Calculated properties

We ran DFT (r2SCAN) on AlB2-type ZrB2 (space group P6/mmm) ([1-100] axis strained uniaxially by -3%) and found that its average DOS within approximately ±0.2 eV of the Fermi level is 0.094 states/eV per atom, its strain-induced change in total energy is 16.65 meV per atom and its uniaxial stress σ (positive in tension) is -17.74 GPa.
When Mn2Au3 (space group I4/mmm) (+3% biaxial strain in the (001) plane) is calculated with vdW-DF-cx, the average DOS within approximately ±0.2 eV of the Fermi level is 0.444 states/eV per atom, the electron spin polarization in an energy window around EF is -30.05 % and the maximum spin magnetic moment on a single atom is 3.883 Bohr magnetons.
We ran BLYP on Cr3FeS4 (space group I-42m) (lattice parameters set to Cu3FeS4 values) (remark: doubtful) and found that its average DOS within approximately ±0.2 eV of the Fermi level is 1.019 states/eV per atom, its electron spin polarization in an energy window around EF is 16.17 % and its maximum spin magnetic moment on a single atom is 2.713 Bohr magnetons.
We ran HSE12 on VGe2 (space group P6_222) and found that its average DOS within approximately ±0.2 eV of the Fermi level is 0.376 states/eV per atom.
We ran hybrid DFT (HSE06) on Zr2TiCN2 (space group P3m1) (+1.2% shear deformation between [0001] and [1-100]) and found that its average DOS within approximately ±0.2 eV of the Fermi level is 0.241 states/eV per atom.
When Ir3Rh2 (space group I4/mmm) is calculated with DFT (r2SCAN), the average DOS within approximately ±0.2 eV of the Fermi level is 1.039 states/eV per atom.
We ran DFT (PBEsol) on Nb3Se (space group Pm-3n) (lattice parameters set to Nb3Te values) and found that its average DOS within approximately ±0.2 eV of the Fermi level is 0.573 states/eV per atom.
When HfCoNiSi3 (space group R3m) is calculated with DFT (PBEsol), the average DOS within approximately ±0.2 eV of the Fermi level is 0.352 states/eV per atom.